BaPO₃F (P2₁/c), Vac_Ba× by r2SCAN -> vacancy-induced change in total magnetic moment 2 μ_B
AlPd₃ (Pm3̄m) by RPA on RPBE's orbitals, for r2SCAN's lowest face -> surface formation energy calculated within the random-phase approximation (RPA) 1.75 J m⁻²
Pr3CuSi3 (Imm2) by r2SCAN+rVV10 -> B_0 83 GPa
CoTi₄N₂ (C2/m) by r2SCAN+rVV10 -> formation energy -1.1 eV per atom